| compound | symmetry | system | functional | average phonon linewidth-to-frequency ratio at 600 K from the Boltzmann transport equation with HSE06 [%] | off-diagonal fraction κOD/κL at 600 K from phonon Boltzmann transport at the HSE06 level [%] |
|---|---|---|---|---|---|
| VSiO3 | R-3 | temperature: 600 | Boltzmann equation in the hybrid HSE06 | 1.79 | 5.04 |
| V2SiO4 | Fd-3m | temperature: 600 | Boltzmann equation in the hybrid HSE06 | 1.97 | 5.34 |
| lanthanum chromium oxide | Pnma, orthorhombic | temperature: 600 | Boltzmann equation in the hybrid HSE06 | 4.08 | 16.90 |
| BeCrP2O7 | P21 | temperature: 600 | Boltzmann equation in the hybrid HSE06 | 4.30 | 32.76 |